Relaxed structures from a DFT study of RuH2(PF3)4 adsorbed on Al-terminated RuAl(100) precovered with 14.9 Al per nm²

They can include metastable forms and reference structures, such as a clean host or a free molecule. Learned potentials proposed many of the starting structures, and made any amorphous part.

A slab (Al96F12H2P4Ru55), relaxed in rev-vdW-DF2 with the first 72 atoms held:
169
Lattice="12.6974 0 0 0 12.6974 0 0 0 32.5" pbc="T T F"
Al 0 0 6
Al 4.233 0 6
Al 8.465 0 6
Al 2.116 2.116 6
Al 6.349 2.116 6
Al 10.581 2.116 6
Al 0 4.233 6
Al 4.233 4.233 6
Al 8.465 4.233 6
Al 2.116 6.349 6
Al 6.349 6.349 6
Al 10.581 6.349 6
Al 0 8.465 6
Al 4.233 8.465 6
Al 8.465 8.465 6
Al 2.116 10.581 6
Al 6.349 10.581 6
Al 10.581 10.581 6
Ru 2.116 0 7.496
Ru 6.349 0 7.496
Ru 10.581 0 7.496
Ru 0 2.116 7.496
Ru 4.233 2.116 7.496
Ru 8.465 2.116 7.496
Ru 2.116 4.233 7.496
Ru 6.349 4.233 7.496
Ru 10.581 4.233 7.496
Ru 0 6.349 7.496
Ru 4.233 6.349 7.496
Ru 8.465 6.349 7.496
Ru 2.116 8.465 7.496
Ru 6.349 8.465 7.496
Ru 10.581 8.465 7.496
Ru 0 10.581 7.496
Ru 4.233 10.581 7.496
Ru 8.465 10.581 7.496
Al 0 0 8.993
Al 4.233 0 8.993
Al 8.465 0 8.993
Al 2.116 2.116 8.993
Al 6.349 2.116 8.993
Al 10.581 2.116 8.993
Al 0 4.233 8.993
Al 4.233 4.233 8.993
Al 8.465 4.233 8.993
Al 2.116 6.349 8.993
Al 6.349 6.349 8.993
Al 10.581 6.349 8.993
Al 0 8.465 8.993
Al 4.233 8.465 8.993
Al 8.465 8.465 8.993
Al 2.116 10.581 8.993
Al 6.349 10.581 8.993
Al 10.581 10.581 8.993
Ru 2.116 0 10.489
Ru 6.349 0 10.489
Ru 10.581 0 10.489
Ru 0 2.116 10.489
Ru 4.233 2.116 10.489
Ru 8.465 2.116 10.489
Ru 2.116 4.233 10.489
Ru 6.349 4.233 10.489
Ru 10.581 4.233 10.489
Ru 0 6.349 10.489
Ru 4.233 6.349 10.489
Ru 8.465 6.349 10.489
Ru 2.116 8.465 10.489
Ru 6.349 8.465 10.489
Ru 10.581 8.465 10.489
Ru 0 10.581 10.489
Ru 4.233 10.581 10.489
Ru 8.465 10.581 10.489
Al 4.213 0.02 11.947
Al 6.331 2.135 11.945
Al 10.601 2.096 11.947
Al 0.02 4.213 11.947
Al 8.45 4.252 11.946
Al 2.135 6.331 11.945
Al 10.562 6.363 11.946
Al 4.252 8.45 11.946
Al 12.679 8.483 11.945
Al 2.096 10.6 11.947
Al 6.363 10.562 11.946
Al 8.483 12.679 11.945
Al 2.121 2.121 11.98
Al 4.232 4.232 11.98
Al 6.351 6.351 11.98
Al 8.462 8.462 11.98
Al 10.582 10.582 11.98
Al 12.693 12.693 11.98
Ru 6.343 0 13.441
Ru 8.47 2.116 13.441
Ru 10.587 4.227 13.447
Ru 0 6.343 13.441
Ru 2.116 8.47 13.441
Ru 4.227 10.587 13.447
Ru 2.104 0.013 13.546
Ru 0.013 2.104 13.547
Ru 4.228 2.124 13.565
Ru 2.124 4.228 13.566
Ru 6.347 4.242 13.553
Ru 4.242 6.347 13.554
Ru 8.459 6.354 13.566
Ru 6.354 8.459 13.566
Ru 10.571 8.467 13.553
Ru 8.467 10.571 13.554
Ru 12.689 10.586 13.565
Ru 10.586 12.689 13.565
Al 8.417 0.037 14.757
Al 6.397 2.079 14.757
Al 10.557 2.154 14.774
Al 8.51 4.188 14.766
Al 12.659 4.257 14.774
Al 10.625 6.304 14.766
Al 2.079 6.397 14.757
Al 0.037 8.417 14.757
Al 4.188 8.51 14.766
Al 2.155 10.557 14.774
Al 6.304 10.625 14.766
Al 4.257 12.659 14.774
Al 0.001 0 14.921
Al 2.116 2.115 14.922
Al 4.242 4.242 14.899
Al 6.348 6.348 14.912
Al 8.465 8.465 14.912
Al 10.572 10.571 14.899
Al 10.42 0.131 16.616
Al 4.395 1.985 16.616
Al 1.985 4.395 16.616
Al 0.131 10.42 16.616
Al 6.34 0.006 16.679
Al 8.474 2.11 16.679
Al 6.514 4.071 16.655
Al 10.591 4.222 16.695
Al 8.622 6.191 16.651
Al 0.006 6.34 16.679
Al 4.072 6.513 16.655
Al 10.742 8.3 16.655
Al 2.11 8.474 16.679
Al 6.192 8.622 16.651
Al 4.223 10.591 16.695
Al 8.3 10.742 16.655
Al 12.566 2.247 16.758
Al 2.247 12.565 16.76
Al 4.244 4.244 18.148
Al 10.57 10.57 18.149
Al 2.204 2.204 18.17
Al 6.351 6.351 18.159
Al 8.462 8.462 18.159
Al 12.61 12.61 18.174
H 0.274 0.281 20.143
H 1.843 1.848 20.135
F 12.554 3.937 20.325
F 2.262 10.893 20.34
F 10.868 2.256 20.36
F 3.948 12.575 20.368
P 12.177 2.646 21.139
P 2.638 12.189 21.148
Ru 1.059 1.07 21.466
F 11.507 3.344 22.377
F 3.238 3.411 22.354
F 11.564 11.449 22.382
F 3.308 11.496 22.389
P 2.273 2.296 22.917
P 12.547 12.555 22.932
F 11.533 0.585 23.901
F 3.306 1.581 23.875
F 1.538 3.177 24.003
F 0.588 11.668 24.01

A slab (Al96F12H2P4Ru55), relaxed in rev-vdW-DF2 with the first 72 atoms held:
169
Lattice="12.6974 0 0 0 12.6974 0 0 0 32.5" pbc="T T F"
Al 0 0 6
Al 4.233 0 6
Al 8.465 0 6
Al 2.116 2.116 6
Al 6.349 2.116 6
Al 10.581 2.116 6
Al 0 4.233 6
Al 4.233 4.233 6
Al 8.465 4.233 6
Al 2.116 6.349 6
Al 6.349 6.349 6
Al 10.581 6.349 6
Al 0 8.465 6
Al 4.233 8.465 6
Al 8.465 8.465 6
Al 2.116 10.581 6
Al 6.349 10.581 6
Al 10.581 10.581 6
Ru 2.116 0 7.496
Ru 6.349 0 7.496
Ru 10.581 0 7.496
Ru 0 2.116 7.496
Ru 4.233 2.116 7.496
Ru 8.465 2.116 7.496
Ru 2.116 4.233 7.496
Ru 6.349 4.233 7.496
Ru 10.581 4.233 7.496
Ru 0 6.349 7.496
Ru 4.233 6.349 7.496
Ru 8.465 6.349 7.496
Ru 2.116 8.465 7.496
Ru 6.349 8.465 7.496
Ru 10.581 8.465 7.496
Ru 0 10.581 7.496
Ru 4.233 10.581 7.496
Ru 8.465 10.581 7.496
Al 0 0 8.993
Al 4.233 0 8.993
Al 8.465 0 8.993
Al 2.116 2.116 8.993
Al 6.349 2.116 8.993
Al 10.581 2.116 8.993
Al 0 4.233 8.993
Al 4.233 4.233 8.993
Al 8.465 4.233 8.993
Al 2.116 6.349 8.993
Al 6.349 6.349 8.993
Al 10.581 6.349 8.993
Al 0 8.465 8.993
Al 4.233 8.465 8.993
Al 8.465 8.465 8.993
Al 2.116 10.581 8.993
Al 6.349 10.581 8.993
Al 10.581 10.581 8.993
Ru 2.116 0 10.489
Ru 6.349 0 10.489
Ru 10.581 0 10.489
Ru 0 2.116 10.489
Ru 4.233 2.116 10.489
Ru 8.465 2.116 10.489
Ru 2.116 4.233 10.489
Ru 6.349 4.233 10.489
Ru 10.581 4.233 10.489
Ru 0 6.349 10.489
Ru 4.233 6.349 10.489
Ru 8.465 6.349 10.489
Ru 2.116 8.465 10.489
Ru 6.349 8.465 10.489
Ru 10.581 8.465 10.489
Ru 0 10.581 10.489
Ru 4.233 10.581 10.489
Ru 8.465 10.581 10.489
Al 4.213 0.018 11.946
Al 6.33 2.134 11.945
Al 10.599 2.099 11.945
Al 0.018 4.215 11.945
Al 8.447 4.25 11.945
Al 2.136 6.331 11.946
Al 10.564 6.367 11.945
Al 4.251 8.446 11.946
Al 12.679 8.484 11.946
Al 2.098 10.6 11.946
Al 6.367 10.562 11.946
Al 8.482 12.679 11.945
Al 0 0 11.98
Al 2.116 2.116 11.98
Al 4.232 4.233 11.98
Al 6.349 6.349 11.98
Al 8.464 8.465 11.98
Al 10.582 10.581 11.98
Ru 8.464 2.115 13.443
Ru 10.583 4.234 13.442
Ru 0.002 6.351 13.442
Ru 2.118 8.466 13.441
Ru 4.231 10.58 13.442
Ru 6.346 12.695 13.441
Ru 2.107 0.007 13.562
Ru 0.008 2.11 13.559
Ru 4.224 2.123 13.56
Ru 2.125 4.226 13.56
Ru 6.341 4.239 13.56
Ru 4.242 6.342 13.562
Ru 8.458 6.357 13.559
Ru 6.356 8.455 13.562
Ru 10.575 8.474 13.56
Ru 8.472 10.572 13.56
Ru 12.69 10.591 13.562
Ru 10.588 12.689 13.56
Al 8.424 0.036 14.759
Al 6.385 2.075 14.759
Al 10.545 2.154 14.756
Al 8.502 4.196 14.756
Al 12.661 4.273 14.759
Al 10.622 6.312 14.759
Al 2.08 6.391 14.762
Al 0.042 8.429 14.762
Al 4.192 8.505 14.768
Al 2.157 10.541 14.768
Al 6.307 10.618 14.763
Al 4.269 12.655 14.763
Al 12.694 0.004 14.913
Al 2.116 2.117 14.91
Al 4.233 4.232 14.91
Al 6.352 6.346 14.913
Al 8.465 8.465 14.91
Al 10.581 10.582 14.91
Al 8.469 2.121 16.629
Al 10.577 4.228 16.633
Al 10.419 0.158 16.665
Al 4.387 1.958 16.656
Al 12.54 2.279 16.667
Al 6.506 4.071 16.664
Al 1.962 4.391 16.655
Al 8.627 6.191 16.666
Al 0.005 6.354 16.658
Al 4.083 6.503 16.661
Al 10.739 8.311 16.654
Al 2.115 8.464 16.688
Al 6.194 8.614 16.661
Al 0.155 10.433 16.661
Al 4.233 10.582 16.688
Al 8.307 10.736 16.656
Al 2.265 12.543 16.661
Al 6.344 12.693 16.663
Al 12.688 0.009 18.186
Al 2.121 2.12 18.172
Al 4.228 4.23 18.172
Al 6.357 6.34 18.184
Al 8.468 8.469 18.172
Al 10.578 10.576 18.172
H 8.807 3.964 19.635
H 10.343 2.43 19.685
F 8.352 0.307 19.884
F 6.66 1.988 19.874
F 12.466 4.419 19.883
F 10.782 6.109 19.861
P 7.988 1.637 20.634
P 11.135 4.787 20.629
Ru 9.556 3.217 20.906
F 7.342 0.994 21.92
F 11.774 5.441 21.913
F 6.705 4.384 22.114
F 8.388 6.071 22.105
F 10.711 0.405 22.206
P 8.273 4.503 22.25
P 10.798 1.976 22.328
F 12.368 2.117 22.259
F 8.36 4.424 23.823
F 10.639 2.08 23.894

A slab (Al96F12H2P4Ru55), relaxed in rev-vdW-DF2 with the first 72 atoms held:
169
Lattice="12.6974 0 0 0 12.6974 0 0 0 32.5" pbc="T T F"
Al 0 0 6
Al 4.233 0 6
Al 8.465 0 6
Al 2.116 2.116 6
Al 6.349 2.116 6
Al 10.581 2.116 6
Al 0 4.233 6
Al 4.233 4.233 6
Al 8.465 4.233 6
Al 2.116 6.349 6
Al 6.349 6.349 6
Al 10.581 6.349 6
Al 0 8.465 6
Al 4.233 8.465 6
Al 8.465 8.465 6
Al 2.116 10.581 6
Al 6.349 10.581 6
Al 10.581 10.581 6
Ru 2.116 0 7.496
Ru 6.349 0 7.496
Ru 10.581 0 7.496
Ru 0 2.116 7.496
Ru 4.233 2.116 7.496
Ru 8.465 2.116 7.496
Ru 2.116 4.233 7.496
Ru 6.349 4.233 7.496
Ru 10.581 4.233 7.496
Ru 0 6.349 7.496
Ru 4.233 6.349 7.496
Ru 8.465 6.349 7.496
Ru 2.116 8.465 7.496
Ru 6.349 8.465 7.496
Ru 10.581 8.465 7.496
Ru 0 10.581 7.496
Ru 4.233 10.581 7.496
Ru 8.465 10.581 7.496
Al 0 0 8.993
Al 4.233 0 8.993
Al 8.465 0 8.993
Al 2.116 2.116 8.993
Al 6.349 2.116 8.993
Al 10.581 2.116 8.993
Al 0 4.233 8.993
Al 4.233 4.233 8.993
Al 8.465 4.233 8.993
Al 2.116 6.349 8.993
Al 6.349 6.349 8.993
Al 10.581 6.349 8.993
Al 0 8.465 8.993
Al 4.233 8.465 8.993
Al 8.465 8.465 8.993
Al 2.116 10.581 8.993
Al 6.349 10.581 8.993
Al 10.581 10.581 8.993
Ru 2.116 0 10.489
Ru 6.349 0 10.489
Ru 10.581 0 10.489
Ru 0 2.116 10.489
Ru 4.233 2.116 10.489
Ru 8.465 2.116 10.489
Ru 2.116 4.233 10.489
Ru 6.349 4.233 10.489
Ru 10.581 4.233 10.489
Ru 0 6.349 10.489
Ru 4.233 6.349 10.489
Ru 8.465 6.349 10.489
Ru 2.116 8.465 10.489
Ru 6.349 8.465 10.489
Ru 10.581 8.465 10.489
Ru 0 10.581 10.489
Ru 4.233 10.581 10.489
Ru 8.465 10.581 10.489
Al 4.215 0.018 11.946
Al 6.334 2.135 11.946
Al 10.601 2.097 11.946
Al 0.018 4.215 11.945
Al 8.446 4.247 11.946
Al 2.135 6.334 11.946
Al 10.563 6.366 11.945
Al 4.247 8.446 11.946
Al 12.677 8.484 11.947
Al 2.097 10.601 11.947
Al 6.366 10.563 11.945
Al 8.483 12.677 11.946
Al 0.005 0.004 11.98
Al 2.116 2.115 11.98
Al 4.235 4.235 11.98
Al 6.346 6.346 11.98
Al 8.466 8.465 11.98
Al 10.577 10.576 11.98
Ru 6.354 0 13.442
Ru 8.471 2.11 13.447
Ru 10.582 4.226 13.441
Ru 0 6.353 13.441
Ru 2.111 8.47 13.447
Ru 4.227 10.582 13.441
Ru 12.684 10.593 13.549
Ru 10.593 12.684 13.542
Ru 2.111 0.008 13.567
Ru 0.008 2.111 13.565
Ru 4.231 2.126 13.554
Ru 2.126 4.231 13.552
Ru 6.343 4.238 13.566
Ru 4.238 6.343 13.565
Ru 8.455 6.351 13.554
Ru 6.351 8.455 13.553
Ru 10.573 8.469 13.566
Ru 8.469 10.573 13.565
Al 8.443 0.038 14.774
Al 6.394 2.072 14.766
Al 10.543 2.139 14.774
Al 8.509 4.187 14.766
Al 12.66 4.279 14.758
Al 10.619 6.299 14.757
Al 2.073 6.392 14.766
Al 0.039 8.439 14.773
Al 4.188 8.509 14.765
Al 2.142 10.542 14.773
Al 6.301 10.618 14.757
Al 4.28 12.66 14.758
Al 12.693 0 14.921
Al 2.125 2.127 14.899
Al 4.232 4.232 14.912
Al 6.349 6.35 14.913
Al 8.455 8.456 14.899
Al 10.58 10.583 14.922
Al 12.566 2.273 16.618
Al 6.505 4.076 16.649
Al 10.712 8.299 16.613
Al 8.301 10.713 16.617
Al 2.274 12.567 16.614
Al 4.397 1.956 16.656
Al 8.474 2.107 16.697
Al 10.588 4.222 16.68
Al 1.956 4.397 16.658
Al 8.626 6.183 16.655
Al 12.691 6.357 16.679
Al 4.075 6.506 16.651
Al 2.107 8.474 16.693
Al 6.183 8.627 16.657
Al 4.223 10.588 16.679
Al 6.357 12.692 16.679
Al 10.45 0.137 16.768
Al 0.135 10.452 16.753
Al 8.455 8.454 18.148
Al 0.087 0.082 18.18
Al 2.127 2.126 18.15
Al 4.236 4.236 18.16
Al 6.346 6.346 18.158
Al 10.498 10.492 18.16
H 10.869 10.805 20.132
H 12.445 12.381 20.183
F 1.786 10.332 20.266
F 10.411 1.738 20.384
F 0.109 8.645 20.403
F 8.731 0.052 20.451
P 0.523 9.976 21.129
P 10.061 0.439 21.194
Ru 11.648 11.559 21.471
F 1.262 9.345 22.365
F 9.108 9.615 22.359
F 9.426 1.124 22.46
F 0.094 1.652 22.842
F 1.772 12.655 22.811
P 0.199 0.077 22.904
P 10.414 10.319 22.897
F 11.06 9.066 23.61
F 9.78 10.997 24.175
F 0.065 12.612 24.469

A slab (Al96F12H2P4Ru55), relaxed in rev-vdW-DF2 with the first 72 atoms held:
169
Lattice="12.6974 0 0 0 12.6974 0 0 0 32.5" pbc="T T F"
Al 0 0 6
Al 4.233 0 6
Al 8.465 0 6
Al 2.116 2.116 6
Al 6.349 2.116 6
Al 10.581 2.116 6
Al 0 4.233 6
Al 4.233 4.233 6
Al 8.465 4.233 6
Al 2.116 6.349 6
Al 6.349 6.349 6
Al 10.581 6.349 6
Al 0 8.465 6
Al 4.233 8.465 6
Al 8.465 8.465 6
Al 2.116 10.581 6
Al 6.349 10.581 6
Al 10.581 10.581 6
Ru 2.116 0 7.496
Ru 6.349 0 7.496
Ru 10.581 0 7.496
Ru 0 2.116 7.496
Ru 4.233 2.116 7.496
Ru 8.465 2.116 7.496
Ru 2.116 4.233 7.496
Ru 6.349 4.233 7.496
Ru 10.581 4.233 7.496
Ru 0 6.349 7.496
Ru 4.233 6.349 7.496
Ru 8.465 6.349 7.496
Ru 2.116 8.465 7.496
Ru 6.349 8.465 7.496
Ru 10.581 8.465 7.496
Ru 0 10.581 7.496
Ru 4.233 10.581 7.496
Ru 8.465 10.581 7.496
Al 0 0 8.993
Al 4.233 0 8.993
Al 8.465 0 8.993
Al 2.116 2.116 8.993
Al 6.349 2.116 8.993
Al 10.581 2.116 8.993
Al 0 4.233 8.993
Al 4.233 4.233 8.993
Al 8.465 4.233 8.993
Al 2.116 6.349 8.993
Al 6.349 6.349 8.993
Al 10.581 6.349 8.993
Al 0 8.465 8.993
Al 4.233 8.465 8.993
Al 8.465 8.465 8.993
Al 2.116 10.581 8.993
Al 6.349 10.581 8.993
Al 10.581 10.581 8.993
Ru 2.116 0 10.489
Ru 6.349 0 10.489
Ru 10.581 0 10.489
Ru 0 2.116 10.489
Ru 4.233 2.116 10.489
Ru 8.465 2.116 10.489
Ru 2.116 4.233 10.489
Ru 6.349 4.233 10.489
Ru 10.581 4.233 10.489
Ru 0 6.349 10.489
Ru 4.233 6.349 10.489
Ru 8.465 6.349 10.489
Ru 2.116 8.465 10.489
Ru 6.349 8.465 10.489
Ru 10.581 8.465 10.489
Ru 0 10.581 10.489
Ru 4.233 10.581 10.489
Ru 8.465 10.581 10.489
Al 4.215 0.017 11.945
Al 6.331 2.135 11.945
Al 10.601 2.098 11.946
Al 0.019 4.214 11.946
Al 8.447 4.252 11.946
Al 2.134 6.329 11.946
Al 10.562 6.367 11.946
Al 4.25 8.446 11.945
Al 12.678 8.483 11.946
Al 2.098 10.598 11.945
Al 6.366 10.564 11.945
Al 8.483 12.68 11.945
Al 0 0 11.98
Al 2.116 2.116 11.98
Al 4.232 4.233 11.98
Al 6.349 6.349 11.98
Al 8.465 8.465 11.98
Al 10.581 10.581 11.98
Ru 6.35 0.001 13.443
Ru 8.467 2.119 13.442
Ru 10.582 4.234 13.442
Ru 12.696 6.347 13.441
Ru 2.114 8.463 13.442
Ru 4.231 10.58 13.442
Ru 2.108 0.007 13.559
Ru 0.01 2.109 13.562
Ru 4.226 2.124 13.559
Ru 2.123 4.223 13.562
Ru 6.342 4.241 13.56
Ru 4.239 6.34 13.56
Ru 8.458 6.359 13.562
Ru 6.355 8.457 13.559
Ru 10.571 8.472 13.562
Ru 8.473 10.574 13.56
Ru 12.689 10.588 13.56
Ru 10.59 12.691 13.56
Al 8.429 0.041 14.759
Al 6.39 2.08 14.759
Al 10.545 2.158 14.763
Al 8.507 4.196 14.763
Al 12.657 4.273 14.768
Al 10.621 6.308 14.768
Al 2.074 6.385 14.762
Al 0.036 8.423 14.762
Al 4.192 8.501 14.759
Al 2.153 10.541 14.759
Al 6.311 10.618 14.756
Al 4.269 12.66 14.756
Al 0.001 0 14.91
Al 2.119 2.113 14.913
Al 4.233 4.232 14.91
Al 6.348 6.349 14.91
Al 8.461 8.468 14.914
Al 10.581 10.582 14.911
Al 4.237 10.586 16.633
Al 6.344 12.693 16.629
Al 10.427 0.158 16.656
Al 4.394 1.959 16.664
Al 8.469 2.121 16.662
Al 12.548 2.271 16.661
Al 6.506 4.078 16.656
Al 10.58 4.232 16.688
Al 1.962 4.381 16.66
Al 8.62 6.2 16.662
Al 0.001 6.35 16.688
Al 4.074 6.502 16.655
Al 10.73 8.31 16.662
Al 2.111 8.46 16.659
Al 6.186 8.623 16.667
Al 0.155 10.423 16.655
Al 8.307 10.743 16.665
Al 2.274 12.535 16.666
Al 2.125 2.108 18.184
Al 4.235 4.236 18.173
Al 6.345 6.344 18.173
Al 8.455 8.475 18.186
Al 10.586 10.584 18.171
Al 12.693 12.694 18.173
H 4.521 12.329 19.617
H 6.055 10.794 19.714
F 8.162 0.099 19.885
F 6.482 1.793 19.868
F 4.049 8.69 19.888
F 2.359 10.372 19.867
P 6.833 0.468 20.633
P 3.682 10.02 20.634
Ru 5.25 11.601 20.911
F 7.476 1.12 21.917
F 3.028 9.38 21.918
F 2.382 0.086 22.063
F 4.066 1.773 22.06
P 3.948 0.207 22.219
F 6.342 8.807 22.304
F 8.043 10.475 22.275
P 6.471 10.379 22.367
F 4.012 0.145 23.794
F 6.335 10.545 23.929
